Calculations on Nb7TaP8 (space group Cmm2, no. 35) with GGA-PBEsol yield a bulk modulus of 205 GPa. Calculations on TeS (space group C2, no. 5) with rVV10 (remark: doubtful: it relaxed to a cell whose proportions differ from the given one's by over 8%) yield a bulk modulus of 24 GPa. Calculations on ZnBeS2 (space group Cm, no. 8) with r²SCAN yield a bulk modulus of 88 GPa. With GGA-PBEsol, we obtain for PbCs2F6 (space group P-3m1, no. 164) a bulk modulus of 22 GPa. Calculations on RhNi2Te6 (space group P-31m) with GGA-PBEsol yield a bulk modulus of 64 GPa. Calculations on Al2Te5 (space group I4/m, no. 87) with r²SCAN yield a bulk modulus of 14 GPa. Calculations on VK2Br6 (space group Fm-3m, no. 225) with GGA-PBEsol yield a bulk modulus of 16 GPa. With SevenNet-0 (machine-learned potential), we obtain for Bi2Zr6Mg (space group P-62m, no. 189) a bulk modulus of 93 GPa. Calculations on TlAuTi (space group F-43m, no. 216) with GGA-PBEsol yield a bulk modulus of 113 GPa. With PET-OMat-S (machine-learned potential), we obtain for IrTiP (space group P-62m, no. 189) a bulk modulus of 215 GPa. Calculations on Hf2YN3 (space group P-3m1, no. 164) with PET-OMAD-S (machine-learned potential) yield a bulk modulus of 233 GPa. With MACE-MPA-0+D3(BJ) (machine-learned potential), we obtain for HfCu2Se3 (space group P2_1/m, no. 11) a bulk modulus of 36 GPa. With MACE-MPA-0+D3(BJ) (machine-learned potential), we obtain for double perovskite PtZnLa2O6 a bulk modulus of 150 GPa. With EAM (force field), we obtain for Cu6NiCo3Pt2 (space group Cm, no. 8) a bulk modulus of 168 GPa. With HSE, we obtain for Ag6RbCsTe2S2 (space group Cm, no. 8) a bulk modulus of 9 GPa. With MACE-MPA-0 (machine-learned potential), we obtain for Ag2SrBaAsSb (space group Imm2, no. 44) a bulk modulus of 40 GPa. Calculations on Sn4Pb2S3Se3 (space group P2/m, no. 10) with PET-OMat-S (machine-learned potential) yield a bulk modulus of 49 GPa. With GGA-PBEsol, we obtain for KNa3H4 (space group Pm-3m) a bulk modulus of 21 GPa. With r²SCAN, we obtain for Ti2HfSi3 (space group C2, no. 5) a bulk modulus of 155 GPa. With PET-OMat-S (machine-learned potential), we obtain for Al2CuNiRu (space group I4mm, no. 107) a bulk modulus of 162 GPa. With MACE-MPA-0 (machine-learned potential), we obtain for AgCu5 (space group Amm2) a bulk modulus of 120 GPa. With r²SCAN, we obtain for MgBaS2O8 (space group R-3, no. 148) a bulk modulus of 60 GPa. With MACE-MPA-0 (machine-learned potential), we obtain for In5As3Sb2 (space group C2/m) a bulk modulus of 53 GPa. With EAM (force field), we obtain for Ni4Pt2Pd3Co4 (space group Cm, no. 8) a bulk modulus of 188 GPa. With PET-MAD-S 1.6 (machine-learned potential), we obtain for Al5Sc4Ba (space group P4/mmm, no. 123) a bulk modulus of 60 GPa. Calculations on Y2PoTe (space group P4/mmm, no. 123) with HSE yield a bulk modulus of 62 GPa. Calculations on Sn4AgAuPd2 (space group P-3m1, no. 164) with GGA-PBEsol yield a bulk modulus of 101 GPa. Calculations on GaIn3Ti2Ca (space group Fmm2, no. 42) with r²SCAN yield a bulk modulus of 78 GPa. With GFN1-xTB (tight binding), we obtain for Ga3Al2InPAs5 (space group Cm, no. 8) a bulk modulus of 57 GPa. Calculations on AgIn4AlTe8 (space group P-42m) with LDA yield a bulk modulus of 36 GPa. With r²SCAN, we obtain for Cs2TaBr3ClI2 (space group Fmm2) a bulk modulus of 11 GPa. Calculations on Fe4Cs2Sb3P (space group Amm2, no. 38) with PET-OMat-S (machine-learned potential) yield a bulk modulus of 31 GPa.